According to r2SCAN+rVV10, Br<sub>3</sub>Ru in P6<sub>3</sub>/mcm, No. 193 (biaxially strained by +1.2% in the (0001) plane) (remark: doubtful) has a density of states within about 0.4 eV of the Fermi level of 0.560 states/eV per atom.
According to HSE06@PBE, the (110) surface of AgInTe2 in I-42d (9.0 Å film) has an ionization energy of 5.52 eV.